Simulation summary

compound	symmetry	system	functional	remark	result	observed
K2SCl4Br2	I4/m	(1 0 1)-oriented surface, 22.7 Å film	DFT-PBEsol	-	E_vac − E_CBM 4.4 eV	-
Hg2As3Br	C2/c	Zn substituting for Hg, 1 in 12	DFT-r2SCAN	-	ΔE_sub -0.5 eV	-
AlGa5N4P2	P3	neutral V_N (next to 1 Al and 3 Ga), 36-atom cell, from the pure elements	rMS-RPBEl	doubtful: it includes the strain energy of another functional's geometry	E_form 2.6 eV	-
LaCuGa intermetallic	P-62m	(10-10)-oriented surface, 12.2 Å film	BEEF-vdW	-	computed Eg 0.0 eV	-
SnBi3AsS7	Cm	-	DFT-r2SCAN	doubtful: it includes the strain energy of another functional's geometry	E_f -0.3 eV/atom	-
calcium magnesium boride (CaMg3B16)	Pm	-	DFT-r2SCAN	-	effective mass of electrons 0.56 m_0	-
AuCsTe2Se	C2/c	Ag_Au, 1 in 6	HISS	-	computed maximum gap around the Fermi energy 1.696 eV; computed E_gap (HOMO-LUMO) 1.696 eV	-
Ti6SnSb2	P-62m	-	DFT-HSE06	-	electronic density of states near the Fermi level (within about 0.2 eV) 0.335 states/eV per atom	-
Mg2GeO4	Fddd	(001) surface, 5.4 Å film	HISS	-	computed Eg 5.4 eV	Mg2GeO4 (spinel, Fd-3m): optical gap 5.1 eV (film, spectroscopic ellipsometry)
V4Cr3Ru intermetallic	Pmmm	neutral v_V (next to 4 Cr and 4 Ru), 32-atom cell	DFT-r2SCAN	-	mean outward displacement of first-shell atoms from the defect site -0.007 angstrom; maximum change in position of a host atom 0.034 angstrom	-
Hf3Au4	I4/mmm	-	DFT-HSE06	-	electronic density of states near the Fermi level (within about 0.4 eV) 0.295 states/eV per atom	-
calcium zinc silicide (Ca2Zn6Si3)	P31m	neutral Zn_Ca, 33-atom cell	DFT (LDA)	doubtful: the cell's symmetry or starting geometry may have kept it from a lower structure	electronic density of states near the Fermi level (within about 0.4 eV) 0.266 states/eV per atom	-
MgI2	R-3m	sheet, 1 layer	DFT (LDA)	-	computed Eg 3.5 eV	-
Cd3O2S	Cc	(0 1 0)-oriented surface, 11.3 Å film	AM05	-	E_vac − E_CBM 5.0 eV	-
Rb2CuAuCl2Br4	I4/mmm	-	DFT-r2SCAN	-	effective mass of electrons 0.25 m_0	-
BaLa2Se3	P-3m1	(10-10) surface, 11.3 Å film	DFT-HSE06	-	computed Eg 0.0 eV	-
strontium palladium silicide (SrPdSi3)	I4mm	Sn_Si (5-fold site), 1 in 27	DFT-HSE06	-	electronic density of states near the Fermi level (within about 0.4 eV) 0.284 states/eV per atom	-
AlAsSiS	P3m1	sheet, 3 layers	GW (G0W0@HSE06)	-	computed lowest direct band-gap energy E_dir 2.534 eV	-
Au6CuAgSn6 intermetallic	R3	-	DFT (LDA)	-	electronic density of states near the Fermi level (within about 0.4 eV) 0.357 states/eV per atom	-
Zr3Mn2Zn	P4/mmm	(101) surface, 9.1 Å film	DFT-PBEsol	-	surface energy γ 2.0 J/m^2	-
lanthanum manganese platinum arsenide (La2MnPt3As4)	P-4m2	-	DFT-HSE06	not the ground state	electronic density of states near the Fermi level (within about 0.4 eV) 0.232 states/eV per atom; DOS spin polarization near EF 4.10 %; maximum atom-resolved spin moment 4.192 μ_B	-
CoSc2SiGe	C2/m	(0 1 0)-oriented surface, 3.9 Å film	PET-OMat-S (machine-learned potential)	-	surface energy γ 1.7 J/m^2	-
Al2Mo2B7C	Fmm2	far pair	DFT-r2SCAN	-	d_min(C–C) 3.626 angstrom	-
Ta3Mo4 intermetallic	I4/mmm	-	PET-MAD-S 1.6 (machine-learned potential)	-	E_f -0.2 eV/atom	-
V2MoPd intermetallic	P4/mmm	(1 1 0)-oriented surface, 4.3 Å film	HSE12s+SOC	doubtful: it includes the strain energy of another functional's geometry	surface energy γ 2.0 J/m^2	-
CaMg8 intermetallic	I4/mmm	Cd_Mg (next to 1 Ca and 11 Mg), 1 in 24	optB86b-vdW	doubtful: it includes the strain energy of another functional's geometry	ΔE_sub -0.3 eV	-
copper zirconium telluride (Cu2ZrTe3)	C2/m	Bi_Te (next to 2 Cu and 2 Zr), 1 in 12	DFT (LDA)	doubtful: it includes the strain energy of another functional's geometry	ΔE_sub 1.5 eV	-
ZnPb5S5Te	Cm	-	DFT-HSE06	-	computed maximum gap around the Fermi energy 1.479 eV; computed E_gap (HOMO-LUMO) 1.479 eV	-
strontium nickel germanide (Sr2NiGe)	R3m	(11-20)-oriented surface, 6.3 Å film	HSEsol	-	electronic density of states near the Fermi level (within about 0.2 eV) 0.700 states/eV per atom	-
TiGa2 intermetallic	-	(001) surface slab, about 12 Å thick, with In for the outermost Ga	DFT (LDA)	-	WF 4.2 eV	-
Ti2PtCuAl2 intermetallic	P-6m2	(11-20)-oriented surface, 4.3 Å film	MS-B86bl	-	electronic density of states near the Fermi level (within about 0.2 eV) 1.373 states/eV per atom	-
Pd2Cu2Sn intermetallic	C2/m	-	mBEEF	-	electronic density of states near the Fermi level (within about 0.2 eV) 0.370 states/eV per atom	-